Computed values

Within rVV10, trigonal Mn2SnS6 (#164) (using the TiMn2S6 cell parameters) is found to have a net magnetization of 0.65 μB per atom.

cubic GaCe3N (#221) was studied in DFT (PBEsol), where its net magnetization equals 0.35 μB per atom.

Within optB86b-vdW, rhombohedral NiFe2V (#166) is found to have a net magnetization of 1.08 μB per atom.

orthorhombic Co2Mo (#71) ((001) in-plane biaxial strain of +3%) was studied in AM05+SOC, where its net magnetization equals 0.48 μB per atom.

Within DFT (PBEsol), orthorhombic Eu4SSe2Te (#65) is found to have a net magnetization of 3.48 μB per atom.

cubic Ir7Co (#225) was studied in HISS, where its net magnetization equals 0.34 μB per atom.

rhombohedral InGdO3 (#167) was studied in PBEsol+SOC, where its net magnetization equals 1.39 μB per atom.

Within r²SCAN+rVV10, tetragonal NiCs2F5 (#123) (uniaxial strain ∥ [001]: -3.6%, transverse dimensions constant) is found to have a net magnetization of 0.00 μB per atom.

cubic MnSrBaTeO6 (#216) was studied in HSE06 hybrid DFT (remark: not the ground state), where its net magnetization equals 0.50 μB per atom.

orthorhombic Fe2Sr3O5 (#71) was studied in LDA+U, where its net magnetization equals 0.80 μB per atom.

monoclinic MnScLi2Se4 (#10) was studied in PBEsol+SOC, where its net magnetization equals 0.50 μB per atom.

Within r2SCAN meta-GGA, tetragonal MnCuYGe2 (#119) (uniaxial strain ∥ [110]: +1.5%, transverse dimensions constant) is found to have a net magnetization of 0.75 μB per atom.

Within rVV10, trigonal PtSn2Mo2S10 (#164) is found to have a net magnetization of 0.01 μB per atom.

Within r²SCAN+rVV10, cubic AuFe4Sc (#216) is found to have a net magnetization of 1.59 μB per atom.

CaRu2S2O4 (C2) was studied in PBEsol+SOC, where its net magnetization equals 0.00 μB per atom.

Within WC, Y2TiNbGe2 (P-4m2) is found to have a net magnetization of 0.00 μB per atom.

cubic Co3NbS4 (#215) was studied in PBEsol+SOC (remark: not the ground state), where its net magnetization equals 0.75 μB per atom.

cubic Co3Mo (#221) was studied in WC, where its net magnetization equals 0.09 μB per atom.

cubic NiScLiGe (#216) (using the LiScNiSi cell parameters) was studied in mBEEF, where its net magnetization equals 0.00 μB per atom.

BaCoNiSb2 (I-4m2) was studied in DFT (PBEsol), where its net magnetization equals 0.19 μB per atom.

orthorhombic Ga3InFe2Mn2 (#69) was studied in MS-PBEl (remark: not the ground state), where its net magnetization equals 1.21 μB per atom.

Within DFT (PBEsol), TiCoGe (P63/mmc) (on the lattice of MnCoGe) is found to have a net magnetization of 0.00 μB per atom.

Within r2SCAN meta-GGA, orthorhombic CrP4 (#71) (remark: doubtful: it relaxed to a cell whose proportions differ from the given one's by over 8%) is found to have a net magnetization of 0.42 μB per atom.

Within HSE06 hybrid DFT, tetragonal NiCoLaAs2 (#119) (ε_[001] = -3%, uniaxial) is found to have a net magnetization of 0.41 μB per atom.